Simulation summary

## H2O adsorbed on bare Si(111), with adatoms and rest atoms (2×2), coverage 0.65 per nm², intact
r²SCAN+rVV10 results
deformation energy of the substrate: 0.05 eV
ΔE_def of the adsorbate: 0.01 eV
adsorbate-surface interaction energy E_int at the adsorbed geometry: -0.42 eV
change in nonlocal dispersion energy on adsorption: -0.08 eV
adsorption ΔZPE: 0.07 eV
harmonic wavenumber of the highest-frequency adsorbate mode: 3797 1/cm

## H2Se adsorbed on the clean α-Al2O3(0001) surface, 0.73 intact molecules per nm²
r²SCAN+rVV10 results
remark: at best metastable, as a reacted form is lower in r2SCAN+rVV10
deformation energy of the substrate: 0.29 eV
ΔE_def of the adsorbate: 0.02 eV
adsorbate-surface interaction energy E_int at the adsorbed geometry: -1.27 eV
change in nonlocal dispersion energy on adsorption: -0.17 eV
adsorption ΔZPE: 0.07 eV
harmonic wavenumber of the highest-frequency adsorbate mode: 2408 1/cm

## acetic acid adsorbed on Si0.5Ge0.5(100), with OH on each dimer's Si and H on its Ge, on alternate sides of the row, 0.82 intact molecules per nm²
r²SCAN+rVV10 results
remark: one random arrangement of the alloy; at best metastable, as a reacted form is lower in r2SCAN+rVV10
deformation energy of the substrate: 0.14 eV
ΔE_def of the adsorbate: 0.07 eV
adsorbate-surface interaction energy E_int at the adsorbed geometry: -1.13 eV
change in nonlocal dispersion energy on adsorption: -0.19 eV

## C2H2 adsorbed on hydroxylated α-cristobalite SiO2(101) with 4.9 single Si–OH groups per nm², 0.61 intact molecules per nm²
r²SCAN+rVV10 results
remark: at best metastable, as a reacted form is lower in r2SCAN+rVV10
deformation energy of the substrate: 0.16 eV
ΔE_def of the adsorbate: 0.01 eV
adsorbate-surface interaction energy E_int at the adsorbed geometry: -0.51 eV
change in nonlocal dispersion energy on adsorption: -0.09 eV
adsorption ΔZPE: 0.03 eV
harmonic wavenumber of the highest-frequency adsorbate mode: 3467 1/cm

## adsorbed HCl on Ge(111):H with every surface Ge site bearing one H, 0.80 intact molecules per nm²
r²SCAN+rVV10 results
deformation energy of the substrate: 0.01 eV
ΔE_def of the adsorbate: 0.00 eV
adsorbate-surface interaction energy E_int at the adsorbed geometry: -0.14 eV
change in nonlocal dispersion energy on adsorption: -0.08 eV
adsorption ΔZPE: 0.02 eV
harmonic wavenumber of the highest-frequency adsorbate mode: 2783 1/cm

## CF3COOH on hydroxylated monoclinic HfO2(-111) with 2.3 terminal and 2.3 bridging OH per nm², 0.76 intact molecules per nm²
r²SCAN+rVV10 results
remark: at best metastable, as a reacted form is lower in r2SCAN+rVV10; a bond of the surface opens
deformation energy of the substrate: 1.48 eV
ΔE_def of the adsorbate: 2.08 eV
adsorbate-surface interaction energy E_int at the adsorbed geometry: -5.48 eV
change in nonlocal dispersion energy on adsorption: -0.44 eV

## SiH2(NEt2)2 adsorbed on a free monolayer of MoS2, 0.72 intact molecules per nm²
r²SCAN+rVV10 results
deformation energy of the substrate: 0.00 eV
ΔE_def of the adsorbate: 0.07 eV
adsorbate-surface interaction energy E_int at the adsorbed geometry: -0.74 eV
change in nonlocal dispersion energy on adsorption: -0.59 eV

## AlMe2Cl adsorbed on amorphous Si3N4 with 4.3 NH2 and 4.3 NH per nm², 0.86 intact molecules per nm²
r²SCAN+rVV10 results
remark: one small patch, and a learned potential made the glass; the surface is metastable, as it has a lower form
deformation energy of the substrate: 0.50 eV
ΔE_def of the adsorbate: 0.57 eV
adsorbate-surface interaction energy E_int at the adsorbed geometry: -3.05 eV
change in nonlocal dispersion energy on adsorption: -0.35 eV

## O2 adsorbed on bare rutile-phase SnO2(110), 0.78 intact molecules per nm²
r²SCAN+rVV10 results
deformation energy of the substrate: 0.01 eV
ΔE_def of the adsorbate: 0.00 eV
adsorbate-surface interaction energy E_int at the adsorbed geometry: -0.35 eV
change in nonlocal dispersion energy on adsorption: -0.13 eV
adsorption ΔZPE: 0.03 eV
harmonic wavenumber of the highest-frequency adsorbate mode: 1570 1/cm

## W(NtBu)2(NMe2)2 adsorbed on bare TiN(100), 0.56 intact molecules per nm²
r²SCAN+rVV10 results
deformation energy of the substrate: 0.78 eV
ΔE_def of the adsorbate: 3.17 eV
adsorbate-surface interaction energy E_int at the adsorbed geometry: -7.16 eV
change in nonlocal dispersion energy on adsorption: -1.42 eV

## H2S adsorbed on AlN(0001), F-terminated at θ = 3/4 with respect to top Al, 1.00 intact molecules per nm²
r²SCAN+rVV10 results
remark: the slab has an unscreened polarization field; a bond of the surface opens
deformation energy of the substrate: 0.57 eV
ΔE_def of the adsorbate: 0.02 eV
adsorbate-surface interaction energy E_int at the adsorbed geometry: -2.41 eV
change in nonlocal dispersion energy on adsorption: -0.16 eV
adsorption ΔZPE: 0.11 eV
harmonic wavenumber of the highest-frequency adsorbate mode: 2571 1/cm

## NbCl5 adsorbed on the clean C54 TiSi2(001) surface, 0.64 intact molecules per nm²
r²SCAN+rVV10 results
remark: the thin slab distorts; the surface is metastable, as it has a lower form
deformation energy of the substrate: 0.55 eV
ΔE_def of the adsorbate: 3.66 eV
adsorbate-surface interaction energy E_int at the adsorbed geometry: -10.01 eV
change in nonlocal dispersion energy on adsorption: -0.68 eV
adsorption ΔZPE: 0.01 eV
harmonic wavenumber of the highest-frequency adsorbate mode: 418 1/cm